| formula | space group | case | functional | remark | result | observed |
|---|---|---|---|---|---|---|
| trigonal Al5ScN6 | P3m1 | under biaxial strain of -1.5% in the (0001) plane | PET-OMAD-S (machine-learned potential) | - | orientation-averaged phonon thermal conductivity at 300 K 103.9 W/(m·K); κ_lat ⊥ c at 300 K 134.0 W/(m·K); κph ∥ c at 300 K 43.71 W/(m·K); Tr(κL)/3 at 300 K with zero isotopic mass variance 104.0 W/(m·K) | - |
| NaYS2 | R-3m | - | PET-OMAD-S (machine-learned potential) | - | orientation-averaged phonon thermal conductivity at 300 K 4.473 W/(m·K); κ_lat ⊥ c at 300 K 5.574 W/(m·K); κph ∥ c at 300 K 2.269 W/(m·K); Tr(κL)/3 at 300 K with zero isotopic mass variance 4.486 W/(m·K) | - |
| InAl2PAs2 | P3m1 | -1% uniaxial strain along [0001] | PET-MAD-S 1.6 (machine-learned potential) | - | orientation-averaged phonon thermal conductivity at 300 K 21.91 W/(m·K); κ_lat ⊥ c at 300 K 25.99 W/(m·K); κph ∥ c at 300 K 13.74 W/(m·K); Tr(κL)/3 at 300 K with zero isotopic mass variance 21.93 W/(m·K) | - |
| In7AlN8 | P3m1 | - | PET-OMat-S (machine-learned potential) | - | orientation-averaged phonon thermal conductivity at 300 K 39.00 W/(m·K); κ_lat ⊥ c at 300 K 45.03 W/(m·K); κph ∥ c at 300 K 26.94 W/(m·K); Tr(κL)/3 at 300 K with zero isotopic mass variance 39.26 W/(m·K) | - |
| 3C-SiC | - | - | r2SCAN meta-GGA | - | orientation-averaged phonon thermal conductivity at 300 K 487.4 W/(m·K); Tr(κL)/3 at 300 K with zero isotopic mass variance 570.1 W/(m·K) | thermal conductivity 490 W/(m K) (β (3C), single crystal, 300 K) |
| trigonal Zn3Hg3Mg2Se8 | P3m1 | - | DFT (PBEsol) | doubtful | orientation-averaged phonon thermal conductivity at 300 K 1.419 W/(m·K); κph ∥ c at 300 K 0.580 W/(m·K); Tr(κL)/3 at 300 K with zero isotopic mass variance 1.452 W/(m·K) | - |
| CsZnP | P63/mmc | - | r2SCAN meta-GGA | doubtful: two programs disagree under PBEsol | orientation-averaged phonon thermal conductivity at 300 K 4.082 W/(m·K); κ_lat ⊥ c at 300 K 5.211 W/(m·K); κph ∥ c at 300 K 1.822 W/(m·K); Tr(κL)/3 at 300 K with zero isotopic mass variance 4.221 W/(m·K) | - |
| Ba3BPO3 | P63/mmc | - | PET-MAD-S 1.6 (machine-learned potential) | - | orientation-averaged phonon thermal conductivity at 300 K 1.468 W/(m·K); κ_lat ⊥ c at 300 K 1.549 W/(m·K); κph ∥ c at 300 K 1.308 W/(m·K); Tr(κL)/3 at 300 K with zero isotopic mass variance 1.487 W/(m·K) | - |
| tetragonal Zn2MgS3 | P-4m2 | - | PET-OMAD-S (machine-learned potential) | - | orientation-averaged phonon thermal conductivity at 300 K 15.18 W/(m·K); κ_lat ⊥ c at 300 K 17.09 W/(m·K); κph ∥ c at 300 K 11.36 W/(m·K); Tr(κL)/3 at 300 K with zero isotopic mass variance 16.02 W/(m·K) | - |
| SrMg5N2Sb2 | I4/mmm | - | r2SCAN meta-GGA | - | orientation-averaged phonon thermal conductivity at 300 K 3.903 W/(m·K); κ_lat ⊥ c at 300 K 4.229 W/(m·K); κph ∥ c at 300 K 3.251 W/(m·K); Tr(κL)/3 at 300 K with zero isotopic mass variance 3.940 W/(m·K) | - |
| tetragonal Zn3Mg2O5 | I4/mmm | under biaxial strain of +3% in the (001) plane | DFT (PBEsol) | doubtful: two programs disagree under PBEsol | orientation-averaged phonon thermal conductivity at 300 K 7.137 W/(m·K); κ_lat ⊥ c at 300 K 7.172 W/(m·K); Tr(κL)/3 at 300 K with zero isotopic mass variance 7.184 W/(m·K) | - |
| cubic Sn3Au4Sc4Ge | P-43m | - | DFT (PBEsol) | - | orientation-averaged phonon thermal conductivity at 300 K 9.722 W/(m·K); Tr(κL)/3 at 300 K with zero isotopic mass variance 9.780 W/(m·K) | - |
| SrZrO3 | C2/m | - | PET-OMat-S (machine-learned potential) | - | orientation-averaged phonon thermal conductivity at 300 K 4.935 W/(m·K); Tr(κL)/3 at 300 K with zero isotopic mass variance 4.952 W/(m·K) | SrZrO3 (Pnma): thermal conductivity 0.0226 W/(cm K) (ceramic, 298.2 K, 88% dense) |
| tetragonal perovskite TiPbO3 | - | - | DFT (PBEsol) | - | orientation-averaged phonon thermal conductivity at 300 K 4.536 W/(m·K); κ_lat ⊥ c at 300 K 5.248 W/(m·K); κph ∥ c at 300 K 3.111 W/(m·K); Tr(κL)/3 at 300 K with zero isotopic mass variance 4.546 W/(m·K) | thermal conductivity 2 W/(m K) (single crystal) |
| tetragonal Zn3S2Te | I-4m2 | - | r2SCAN meta-GGA | - | orientation-averaged phonon thermal conductivity at 300 K 12.25 W/(m·K); κ_lat ⊥ c at 300 K 13.97 W/(m·K); Tr(κL)/3 at 300 K with zero isotopic mass variance 12.92 W/(m·K) | - |
| Ag2SnSe2Te | Cmc21 | - | DFT (PBEsol) | doubtful | orientation-averaged phonon thermal conductivity at 300 K 0.613 W/(m·K); Tr(κL)/3 at 300 K with zero isotopic mass variance 0.614 W/(m·K) | - |
| ZnIn6SnN8 | P-42m | - | DFT (PBEsol) | doubtful | orientation-averaged phonon thermal conductivity at 300 K 48.92 W/(m·K); κ_lat ⊥ c at 300 K 50.26 W/(m·K); κph ∥ c at 300 K 46.25 W/(m·K); Tr(κL)/3 at 300 K with zero isotopic mass variance 50.75 W/(m·K) | - |
| cubic CdMg3Te4 | P-43m | -1% uniaxial deformation along [111] | PET-MAD-S 1.6 (machine-learned potential) | - | orientation-averaged phonon thermal conductivity at 300 K 6.939 W/(m·K); κ_lat ⊥ c at 300 K 7.013 W/(m·K); κph ∥ c at 300 K 6.791 W/(m·K); Tr(κL)/3 at 300 K with zero isotopic mass variance 7.133 W/(m·K) | - |
| orthorhombic AlGa3As2P2 | Cmm2 | - | PET-OMAD-S (machine-learned potential) | - | orientation-averaged phonon thermal conductivity at 300 K 25.04 W/(m·K); Tr(κL)/3 at 300 K with zero isotopic mass variance 25.46 W/(m·K) | - |
| tetragonal GaIn2P3 | I-4m2 | - | PET-OMat-S (machine-learned potential) | - | orientation-averaged phonon thermal conductivity at 300 K 38.03 W/(m·K); κ_lat ⊥ c at 300 K 41.78 W/(m·K); Tr(κL)/3 at 300 K with zero isotopic mass variance 38.81 W/(m·K) | - |
| α-NaAlO2 | R-3m | - | r2SCAN meta-GGA | - | orientation-averaged phonon thermal conductivity at 300 K 22.88 W/(m·K); κ_lat ⊥ c at 300 K 27.93 W/(m·K); κph ∥ c at 300 K 12.77 W/(m·K); Tr(κL)/3 at 300 K with zero isotopic mass variance 22.90 W/(m·K) | - |
| orthorhombic SnTi3O8 | C222 | - | DFT (PBEsol) | - | orientation-averaged phonon thermal conductivity at 300 K 6.279 W/(m·K); Tr(κL)/3 at 300 K with zero isotopic mass variance 6.303 W/(m·K) | - |
| orthorhombic ZnMg3O4 | Cmmm | under biaxial strain of -2% in the (001) plane | r2SCAN meta-GGA | - | orientation-averaged phonon thermal conductivity at 300 K 26.07 W/(m·K); Tr(κL)/3 at 300 K with zero isotopic mass variance 27.42 W/(m·K) | - |
| Be2SSe | P-4m2 | -1% biaxial strain in the (100) plane | PET-OMAD-S+D3(BJ) (machine-learned potential) | - | orientation-averaged phonon thermal conductivity at 300 K 113.9 W/(m·K); κ_lat ⊥ c at 300 K 129.5 W/(m·K); κph ∥ c at 300 K 82.79 W/(m·K); Tr(κL)/3 at 300 K with zero isotopic mass variance 157.9 W/(m·K) | - |
| zinc-blende ZnS | F-43m | - | DFT (PBEsol) | doubtful: two programs disagree under PBEsol | orientation-averaged phonon thermal conductivity at 300 K 41.16 W/(m·K); Tr(κL)/3 at 300 K with zero isotopic mass variance 48.11 W/(m·K) | thermal conductivity 26.5 W/(m K) (zincblende, 273 K) |
| tetragonal BeLiAs | P4/nmm | - | PET-OMat-S (machine-learned potential) | - | orientation-averaged phonon thermal conductivity at 300 K 7.932 W/(m·K); κ_lat ⊥ c at 300 K 9.751 W/(m·K); κph ∥ c at 300 K 4.292 W/(m·K); Tr(κL)/3 at 300 K with zero isotopic mass variance 7.946 W/(m·K) | - |
| CuAu-ordered AlGaN2 | - | under 3 GPa | PET-OMat-S (machine-learned potential) | - | orientation-averaged phonon thermal conductivity at 300 K 138.9 W/(m·K); κ_lat ⊥ c at 300 K 154.7 W/(m·K); κph ∥ c at 300 K 107.3 W/(m·K); Tr(κL)/3 at 300 K with zero isotopic mass variance 149.2 W/(m·K) | - |
| ZnTe | - | - | DFT (PBEsol) | - | orientation-averaged phonon thermal conductivity at 300 K 22.72 W/(m·K); Tr(κL)/3 at 300 K with zero isotopic mass variance 23.99 W/(m·K) | thermal conductivity 0.18 W/(cm K) (300 K, lattice part) |
| Mg2Zn2S3Se | R3m | - | PET-OMAD-S (machine-learned potential) | - | orientation-averaged phonon thermal conductivity at 300 K 9.906 W/(m·K); κ_lat ⊥ c at 300 K 12.22 W/(m·K); κph ∥ c at 300 K 5.270 W/(m·K); Tr(κL)/3 at 300 K with zero isotopic mass variance 10.24 W/(m·K) | - |
| zinc-blende BeS | - | -2% uniaxial deformation along [110] | PET-OMat-S+D3(BJ) (machine-learned potential) | - | orientation-averaged phonon thermal conductivity at 300 K 230.8 W/(m·K); Tr(κL)/3 at 300 K with zero isotopic mass variance 258.0 W/(m·K) | - |
| tetragonal AlGa2As3 | I-4m2 | under 1 GPa | PET-OMat-S+D3(BJ) (machine-learned potential) | - | orientation-averaged phonon thermal conductivity at 300 K 30.20 W/(m·K); κ_lat ⊥ c at 300 K 32.64 W/(m·K); κph ∥ c at 300 K 25.31 W/(m·K); Tr(κL)/3 at 300 K with zero isotopic mass variance 30.64 W/(m·K) | - |
| rhombohedral HgCd3S4 | R3m | - | DFT (PBEsol) | doubtful | orientation-averaged phonon thermal conductivity at 300 K 3.029 W/(m·K); κph ∥ c at 300 K 1.758 W/(m·K); Tr(κL)/3 at 300 K with zero isotopic mass variance 3.106 W/(m·K) | - |